{"formula": "rock-salt hafnium carbide", "sg": "Fm-3m", "case": "(110) slab, 9.7 Å film", "xc": "LDA", "surface formation energy [J/m2]": 4.1, "measured": "HfC (phase not stated): mean surface energy = 1.825 J/m² (1773 K, multiphase equilibrium)"}
{"formula": "Pb2SSe", "sg": "P2/m", "case": "(110) slab, 11.0 Å film", "xc": "PET-OMat-S (machine-learned potential)", "surface formation energy [J/m2]": 0.4}
{"formula": "TiCd", "sg": "P4/nmm", "case": "(100) slab, 7.2 Å film", "xc": "PBEsol", "surface formation energy [J/m2]": 1.6}
{"formula": "Ni2Si (dinickel silicide)", "sg": "Pnma", "case": "(001) slab, 10.5 Å film", "xc": "PET-OMat-S (machine-learned potential)", "surface formation energy [J/m2]": 2.1}
{"formula": "PdNiGe2", "sg": "Pmn21", "case": "(100) slab, 7.0 Å film", "xc": "MACE-MPA-0 (machine-learned potential)", "surface formation energy [J/m2]": 1.1}
{"formula": "MoNiSi", "sg": "F-43m", "case": "(110) slab, 7.8 Å film", "xc": "BLYP", "remark": "doubtful: it includes the strain energy of another functional's geometry", "surface formation energy [J/m2]": 1.2}
{"formula": "CrTiHfN3", "sg": "Imm2", "case": "(010) slab, 6.5 Å film", "xc": "vdW-DF-cx", "remark": "doubtful: it includes the strain energy of another functional's geometry", "surface formation energy [J/m2]": 1.7}
{"formula": "MoFeAl", "sg": "I4mm", "case": "(100) slab, 5.7 Å film", "xc": "RPBE", "remark": "doubtful: it includes the strain energy of another functional's geometry", "surface formation energy [J/m2]": 2.5}
{"formula": "SnSi3C4", "sg": "P3m1", "case": "(11-20) slab, 6.4 Å film", "xc": "PBEsol", "surface formation energy [J/m2]": 2.2}
{"formula": "Ag2CuAl2", "sg": "Immm", "case": "(010) slab, 7.8 Å film", "xc": "r2SCAN", "remark": "doubtful: it includes the strain energy of another functional's geometry", "surface formation energy [J/m2]": 1.2}
{"formula": "TaNbP2", "sg": "Pc", "case": "(010) slab, 18.7 Å film", "xc": "RPBE", "remark": "doubtful: it includes the strain energy of another functional's geometry", "surface formation energy [J/m2]": 2.0}
{"formula": "WMo4", "sg": "I4/m", "case": "(110) surface, 9.9 Å film", "xc": "r2SCAN", "remark": "doubtful: it includes the strain energy of another functional's geometry", "surface formation energy [J/m2]": 3.3}
{"formula": "Be2MnCo", "sg": "Fm-3m", "case": "(110) slab, 7.4 Å film", "xc": "MACE-MPA-0 (machine-learned potential)", "surface formation energy [J/m2]": 2.2}
{"formula": "Cd5S2Se2Te", "sg": "Imm2", "case": "(100) slab, 4.3 Å film", "xc": "PET-OMAD-S (machine-learned potential)", "surface formation energy [J/m2]": 0.3}
{"formula": "CoNiCu", "sg": "Imm2", "case": "(100) slab, 6.1 Å film", "xc": "PBEsol", "surface formation energy [J/m2]": 2.5}
{"formula": "FeCoPtNi", "sg": "P4mm", "case": "(110) surface, 5.5 Å film", "xc": "LDA", "remark": "doubtful", "surface formation energy [J/m2]": 2.7}
{"formula": "WC-type tantalum nitride", "case": "(11-20) slab, 7.3 Å film", "xc": "SevenNet-0 (machine-learned potential)", "surface formation energy [J/m2]": 2.0}
{"formula": "WP2", "sg": "Cmc21", "case": "(010) surface, 5.6 Å film", "xc": "AM05", "remark": "doubtful: it includes the strain energy of another functional's geometry", "surface formation energy [J/m2]": 1.6}
{"formula": "Ta2Nb2Mo2C3", "sg": "C2/m", "case": "(001) surface, 14.0 Å film", "xc": "PET-MAD-S 1.6 (machine-learned potential)", "surface formation energy [J/m2]": 2.5}
{"formula": "In3Al2GaP3As3", "sg": "Cm", "case": "(010) slab, 12.3 Å film", "xc": "PET-OMAD-S (machine-learned potential)", "surface formation energy [J/m2]": 0.7}
{"formula": "LaPd2Sb2", "sg": "P4/nmm", "case": "(100) slab, 9.3 Å film", "xc": "r2SCAN", "surface formation energy [J/m2]": 0.8}
{"formula": "Al4P3As", "sg": "R3m", "case": "(11-20) slab, 9.8 Å film", "xc": "BLYP", "remark": "doubtful: it includes the strain energy of another functional's geometry", "surface formation energy [J/m2]": 0.7}
{"formula": "HfTiSi2", "sg": "Pmn21", "case": "(100) slab, 3.7 Å film", "xc": "PBEsol", "surface formation energy [J/m2]": 2.2}
{"formula": "SnMgO2", "sg": "P4/nmm", "case": "(100) surface, 7.8 Å film", "xc": "MACE-MPA-0+D3(BJ) (machine-learned potential)", "surface formation energy [J/m2]": 1.1}
{"formula": "bcc potassium", "case": "(111) slab, 10.6 Å film", "xc": "MACE-MPA-0 (machine-learned potential)", "surface formation energy [J/m2]": 0.1, "measured": "K (Im-3m): mean surface energy = 0.12 J/m²"}
{"formula": "half-Heusler lithium zinc nitride", "case": "(110) slab, 8.6 Å film", "xc": "PET-OMAD-S (machine-learned potential)", "surface formation energy [J/m2]": 1.1}
{"formula": "GeTi2O6", "sg": "C2", "case": "(001) slab, 11.9 Å film", "xc": "PBEsol", "surface formation energy [J/m2]": 1.6}
{"formula": "β-strontium disilicide", "case": "(100) slab, 6.6 Å film", "xc": "PET-OMat-S (machine-learned potential)", "surface formation energy [J/m2]": 0.8}
{"formula": "WMoN2", "sg": "Imm2", "case": "(100) slab, 4.3 Å film", "xc": "optB88-vdW", "remark": "doubtful: it includes the strain energy of another functional's geometry", "surface formation energy [J/m2]": 2.3}
{"formula": "TiAl4", "sg": "R-3m", "case": "(11-20) slab, 4.4 Å film", "xc": "PET-OMAD-S (machine-learned potential)", "surface formation energy [J/m2]": 1.3}
{"formula": "BaLi2GeS4", "sg": "I-42m", "case": "(100) surface, 10.0 Å film", "xc": "PBE", "surface formation energy [J/m2]": 0.4}
{"formula": "La2Sb", "sg": "I4/mmm", "case": "(100) slab, 7.0 Å film", "xc": "PBE", "surface formation energy [J/m2]": 0.8}